Simulation summary

compound  symmetry  case  method  remark  calculated band gap [eV]  experimental value
NaCaScF6  P3, #143  with the lattice vectors of NaCaYF6  DD-r²SCANH  -  11.70  -
L21-TiNi2Al  -  under biaxial strain of -0.8% in the (001) plane  DFT (LDA)  -  0.00  unstrained TiNi2Al (Heusler, Fm-3m): band gap = 0 eV (a metal, no gap)
SrTa2Nb2O11  Cm  -  hybrid DFT (HSE06)  -  4.78  -
Ti2AuAl  I4/mmm, #139  with the lattice vectors of Hf2AuAl  r²SCAN+SOC  -  0.00  -
CaRhS3  Cmcm, #63  -  hybrid DFT (HSE06)  -  0.00  -
ordered Si0.5Ge0.5  P6_3mc, #186  -  r²SCAN0  -  1.91  Si0.5Ge0.5 (alloy, amorphous): optical gap = 1.43 eV (film, hydrogenated a-Si,Ge:H, about 50 at.% Ge, magnetron sputtered, Tauc plot)
AlBNP  C2/m  at 10 GPa  r²SCAN+rVV10  -  1.51  -
HgHfO3  R-3, #148  at p = 6 GPa  DFT (r2SCAN)  -  2.12  -
MgTiRh4Zn2  P4/mmm, #123  [100], [001] shear strain component = +3.6%  hybrid DFT (HSE06)  -  0.00  -
CSe2  P42/mnm  -  evGW0@r²SCAN  -  4.76  -
CsKUBr6  F-43m  -  HSE03  doubtful  0.00  -
K2TeBr4I2  C2/m, #12  -3% biaxial (010) strain at constant perpendicular cell length  DFT (r2SCAN)  -  1.84  -